Calculated properties

GGA-PBE run on MgNi4S8 (R-3m), neutral missing Ni atom (v_Ni) (site 2 of 2), 26 atoms per supercell finished: density of states within about 0.4 eV of the Fermi level = 0.544 states/eV per atom
GGA-PBE run on Ta3CN2 (Amm2), Bi substituting for Ta (3-fold site), 8.33% Bi finished: density of states within about 0.4 eV of the Fermi level = 0.295 states/eV per atom
GGA-PBE run on AlILiP (R3m), Zn atom occupying a Li lattice site (Zn_Li), 14.3% Zn doping finished: density of states within about 0.4 eV of the Fermi level = 0.188 states/eV per atom
GGA-PBE run on A15 Mo3Os (Pm-3n), Au substituting for Os, 1 in 8 finished: density of states within about 0.4 eV of the Fermi level = 0.943 states/eV per atom
GGA-PBEsol run on AuCu3Sn4 (P-3m1), Ge atom occupying a Sn lattice site (Ge_Sn) (next to 3 Au and 3 Cu), 6.25% Ge doping finished: density of states within about 0.4 eV of the Fermi level = 0.311 states/eV per atom
r²SCAN+D3(BJ) run on HfNbS4 (P-3m1), neutral missing Hf atom (v_Hf), 24 atoms per supercell finished: density of states within about 0.4 eV of the Fermi level = 0.652 states/eV per atom
r2SCAN meta-GGA run on InTl (R-3m), Cd atom occupying a Tl lattice site (Cd_Tl), 25% Cd doping finished: density of states within about 0.4 eV of the Fermi level = 0.433 states/eV per atom
GGA-PBEsol run on NbW3Te6S2, sheet finished: density of states within about 0.4 eV of the Fermi level = 0.513 states/eV per atom, energy of mixing from W2Te3S and Nb2Te3S as such sheets = 11.69 meV/atom
GGA-PBE run on AsCu4Sb (P4mm), Ge atom occupying an As lattice site (Ge_As), +2.25% (001) epitaxial strain, dopant fraction 1/4 finished: density of states within about 0.4 eV of the Fermi level = 0.327 states/eV per atom
GGA-PBEsol run on CW2 (P-31m), neutral C self-interstitial (C_i), 27 atoms per supercell finished: density of states within about 0.4 eV of the Fermi level = 0.561 states/eV per atom
AM05 run on TiVRuC (P-3m1) finished: density of states within about 0.4 eV of the Fermi level = 0.689 states/eV per atom
GGA-PBE run on Si8TaW3 (Fmmm), Al atom occupying a Si lattice site (Al_Si) (next to 5 Si, 1 Ta and 4 W), substituted fraction x = 1/16 finished: density of states within about 0.4 eV of the Fermi level = 0.258 states/eV per atom
r2SCAN meta-GGA run on NbTa3W4 (Pmmm) finished: density of states within about 0.4 eV of the Fermi level = 0.712 states/eV per atom, energy of mixing from Ta3W5 and Ta3Nb5 in the Pmmm structure = -8.560 meV/atom
AM05 run on CoNiSi4 (P4/mmm) finished: density of states within about 0.4 eV of the Fermi level = 0.200 states/eV per atom
r2SCAN meta-GGA run on A15 IrTi3 (Pm-3n), neutral missing Ir atom (v_Ir), 32 atoms per supercell finished: density of states within about 0.4 eV of the Fermi level = 1.236 states/eV per atom
r2SCAN meta-GGA run on GeCSi10 (Cm) finished: density of states within about 0.4 eV of the Fermi level = 0.067 states/eV per atom